First-principles data

crystal & case & functional & remark & Ce segregation energy relative to the film centre, negative when favourable [eV per Ce] \\
\hline
a free-standing (001) film of 6 cation layers cut from monoclinic (P21/c) HfO2 & 2×1 cell, bare, doped with 1 Ce for Hf per 53 Å² cell, dopants in the second cation layer & PBEsol on r2SCAN+rVV10 geometries & the same calculation in r2SCAN+rVV10 missed its lab check & -0.122 \\
M-phase (P21/c) Hf$_{0.5}$Zr$_{0.5}$O$_{2}$ ($\bar{1}$11) film with 6 layers of metal ions and vacuum on both sides & Hf and Zr in alternate planes, bare, doped with 1 Ce for Hf per 44 Å² cell, dopants in the second cation layer & r2SCAN+rVV10 & this method missed its lab check & -0.029 \\